Y4NbN5 (#79) was studied in PET-OMAD-S (machine-learned potential) (remark: doubtful), where its cell volume per atom equals 13.2 A^3/atom.
Within DFT (PBEsol), Ti6CrMn2Ir3 (#65) is found to have a cell volume per atom of 13.7 A^3/atom.
Within DFT (PBEsol), Nb5Cr (#65) is found to have a cell volume per atom of 16.5 A^3/atom.
Within PET-OMat-S (machine-learned potential), HfTaNiSi2 (C2/m) is found to have a cell volume per atom of 14.9 A^3/atom.